1. S(21$\bar{3}$0) slab (space group P3$_{2}$21): r2SCAN+D4 E$_{surf}$ 0.1 J/m²
2. Si$_{3}$B$_{22}$C$_{4}$(111) slab (space group Cm): DFT (r2SCAN) (remark: may be polar) E$_{surf}$ 2.9 J/m²
3. Ba$_{7}$Tc$_{8}$O$_{24}$(100) slab (space group Pm$\bar{3}$m): DFT (r2SCAN) E$_{surf}$ 1.1 J/m²
4. Ag$_{3}$Sn$_{2}$Ge$_{3}$P$_{6}$(211) slab (space group I$\bar{4}$3m): DFT (r2SCAN) (remark: may be polar) E$_{surf}$ 0.8 J/m²
5. Th$_{4}$NiBC$_{2}$(001) slab (space group Amm2), non-spin-polarized: DFT (r2SCAN) E$_{surf}$ 0.9 J/m²
6. Nb$_{2}$MnFe$_{3}$(0001) slab (space group P6$_{3}$/mmc): DFT (r2SCAN) E$_{surf}$ 2.5 J/m²
7. Y$_{2}$NF$_{3}$(212) slab (space group P4$_{2}$/mcm): DFT (r2SCAN) E$_{surf}$ 0.9 J/m²
8. Nb$_{5}$B$_{2}$N$_{2}$(101) slab (space group Cmmm): DFT (r2SCAN) E$_{surf}$ 2.2 J/m²
9. KFeSe$_{2}$(11$\bar{1}$) slab (space group C2/c): r2SCAN+rVV10 (remark: may be polar) E$_{surf}$ 0.4 J/m²
10. CaSc$_{2}$O$_{4}$(001) slab (space group Cmcm): DFT (r2SCAN) E$_{surf}$ 1.3 J/m²
11. Rb₂K₃Ag₄TbCu₄F₃₂ (1 1 0) surface (space group P4): DFT (r2SCAN) (remark: may be polar) E$_{surf}$ 0.3 J/m²
12. VCrMn$_{4}$Co$_{6}$B$_{6}$(111) slab (space group Amm2): DFT (r2SCAN) E$_{surf}$ 2.9 J/m²
13. ε-TiO(11$\bar{2}$1) slab: DFT (r2SCAN) E$_{surf}$ 2.1 J/m²
14. Sc$_{2}$Ti$_{2}$O$_{7}$(13$\bar{1}$) slab (space group C2/m): DFT (r2SCAN) E$_{surf}$ 1.2 J/m²
15. Ga4As3N (space group P-43m), (331) surface: DFT (r2SCAN) E$_{surf}$ 0.7 J/m²
16. Cd$_{3}$NiCr$_{8}$S$_{16}$(110) slab (space group Cc): DFT (r2SCAN) (remark: may be polar) E$_{surf}$ 1.0 J/m²
17. Sr$_{2}$CoPd$_{2}$Si(001) slab (space group C2/m): DFT (r2SCAN) E$_{surf}$ 0.6 J/m²
18. Mg$_{3}$ZnO$_{4}$(10$\bar{1}$0) slab (space group P$\bar{6}$m2): DFT (r2SCAN) E$_{surf}$ 1.2 J/m²
19. CuSe4S2Br2 (space group P-1), (011) surface: r2SCAN+rVV10 E$_{surf}$ 0.2 J/m²
20. MnGa(001) slab (space group Pmma): DFT (r2SCAN) E$_{surf}$ 1.1 J/m²
21. Y4N2Se2S (space group C2/m), (001) surface: DFT (r2SCAN) E$_{surf}$ 0.9 J/m²
22. NaLaTc$_{2}$O$_{6}$(011) slab (space group Pmc2$_{1}$): DFT (r2SCAN) E$_{surf}$ 1.3 J/m²
23. Ru$_{2}$O$_{5}$(20$\bar{1}$) slab (space group C2/c): DFT (r2SCAN) E$_{surf}$ 1.1 J/m²
24. Pd$_{2}$Te(010) slab (space group Pnma): DFT (r2SCAN) E$_{surf}$ 0.3 J/m²